Calculated properties

AlNiCu2 [Pmm2], on the lattice of IrNiCu2 by optPBE-vdW → density of states within about 0.2 eV of the Fermi energy 0.441 states/eV per atom, average vF 5.680 10⁵ m/s
Pt2Ni2GeSi [P4mm] by HSE06 → density of states within about 0.2 eV of the Fermi energy 0.095 states/eV per atom
LuTa2Ru3 [P4/mmm] by HSE06 → density of states within about 0.2 eV of the Fermi energy 0.590 states/eV per atom
ZrRuSi2 [R-3m] by r2SCAN → density of states within about 0.2 eV of the Fermi energy 0.390 states/eV per atom, average vF 4.675 10⁵ m/s, polarization-averaged intraband plasma energy 4.292 eV, intraband plasma frequency ωp (E ∥ ab) 4.502 eV, Drude plasma energy ħω_p along the c axis 3.837 eV, ρ0λ averaged over transport directions 15.36 10⁻¹⁶ Ω m²
Zr2Sb2S [I4/mmm] by rSCAN → density of states within about 0.2 eV of the Fermi energy 0.238 states/eV per atom
Ba2N2Br [C2/c] by r²SCAN+SOC → density of states within about 0.2 eV of the Fermi energy 0.453 states/eV per atom
Mn2Co3Al [Cmmm], +2.25% isotropic strain within the (100) plane by PBEsol → density of states within about 0.2 eV of the Fermi energy 0.463 states/eV per atom, spin polarization ratio near the Fermi energy 83.88 %, highest spin magnetic moment among all atomic sites 2.674 μB, energy difference ΔE with respect to the unstrained lattice 14.57 meV per atom, mean in-plane stress (negative in compression) 8.878 GPa
NiFe3 [Pmmm] by r2SCAN → density of states within about 0.2 eV of the Fermi energy 0.645 states/eV per atom, average vF 4.064 10⁵ m/s, spin polarization ratio near the Fermi energy -59.45 %, highest spin magnetic moment among all atomic sites 2.973 μB
MgRh2Si [P4/mmm] by r2SCAN → density of states within about 0.2 eV of the Fermi energy 0.367 states/eV per atom, average vF 4.701 10⁵ m/s, polarization-averaged intraband plasma energy 4.886 eV, intraband plasma frequency ωp (E ∥ ab) 4.716 eV, Drude plasma energy ħω_p along the c axis 5.209 eV, ρ0λ averaged over transport directions 14.46 10⁻¹⁶ Ω m²
Nb2Ta [C2/m], +1.5% uniaxial strain along [100], other dimensions held by rev-vdW-DF2 → density of states within about 0.2 eV of the Fermi energy 1.474 states/eV per atom, average vF 4.561 10⁵ m/s, energy difference ΔE with respect to the unstrained lattice 3.195 meV per atom, uniaxial stress (tension positive) 3.526 GPa
Ga2AlP2As [P-3m1] by LDA → density of states within about 0.2 eV of the Fermi energy 0.433 states/eV per atom
SrCu2In2 [I4/mmm] by AM05 → density of states within about 0.2 eV of the Fermi energy 0.496 states/eV per atom
TiTaMo6 [Amm2] by r2SCAN → density of states within about 0.2 eV of the Fermi energy 0.519 states/eV per atom
CaPd2Au4 [I4/mmm] by r2SCAN → density of states within about 0.2 eV of the Fermi energy 0.326 states/eV per atom
BaSc2Mg [Fm-3m] by vdW-DF3-opt2 → density of states within about 0.2 eV of the Fermi energy 2.178 states/eV per atom, average vF 1.583 10⁵ m/s
BaPtAuGe2 [I-4m2] by PBEsol → density of states within about 0.2 eV of the Fermi energy 0.588 states/eV per atom
Sc2HfCu [P4/mmm] by OFR2 → density of states within about 0.2 eV of the Fermi energy 1.046 states/eV per atom, average vF 2.693 10⁵ m/s
SnGeSi [C2/m] by BEEF-vdW → density of states within about 0.2 eV of the Fermi energy 0.028 states/eV per atom
Be2Pb2BiSb3 [C2] by r2SCAN → density of states within about 0.2 eV of the Fermi energy 0.114 states/eV per atom
BaCu2Al3 [P6/mmm] by HSE06 → density of states within about 0.2 eV of the Fermi energy 0.344 states/eV per atom
Sc3Sb2Se [Immm], ε_[100] = -2.4%, uniaxial by vdW-DF-cx → density of states within about 0.2 eV of the Fermi energy 0.387 states/eV per atom
Sc4NbTe4 [C2/m] by LDA → density of states within about 0.2 eV of the Fermi energy 0.830 states/eV per atom
Ta3Co2Cu [P-3m1] by PBEsol → density of states within about 0.2 eV of the Fermi energy 0.778 states/eV per atom, GH 54.07 GPa, Young's modulus E in the Hill approximation 149.8 GPa, elastic stiffness constant C11 314.3 GPa, elastic stiffness constant C12 198.8 GPa, elastic stiffness constant C13 144.4 GPa
Ca2CoNiIn4 [Amm2], on the lattice of Ca2NiAuIn4 by v2-sregTM → density of states within about 0.2 eV of the Fermi energy 0.573 states/eV per atom, spin polarization ratio near the Fermi energy -21.55 %, highest spin magnetic moment among all atomic sites 1.365 μB